Calculated properties

Crystal  Space group  Theory  Result  measured
orthorhombic indium vanadate  -  DFT-HSE06  calculated E_gap 4.7 eV  -
ScPd2Au  Pmmn  r2SCAN+rVV10  average volume per atom 16 Å³ per atom  -
FeTiO3  P-1  r2SCAN+U  theoretical density 4.74 g/cc; formation energy with respect to competing phases -15 meV per atom  FeTiO3 (rhombohedral, R-3): density 4.72 g/cm³ (298 K)
LaMnSbO₆  P312  DFT-r2SCAN  theoretical density 5.75 g/cc; formation energy with respect to competing phases -39 meV per atom; cohesive energy (E_coh) 5.40 eV atom⁻¹  -